Simulation summary

r2SCAN+rVV10 gives Ti$_2$O(01$\bar{1}$1) on CuBS$_2$(110) a shortest interatomic distance across the interface of 2.31 Å and a dipole potential step across the interface of -0.76 eV.

r2SCAN+rVV10 gives Ta(110) on LaVO$_4$(010) a shortest interatomic distance across the interface of 2.12 Å and a dipole potential step across the interface of 1.19 eV.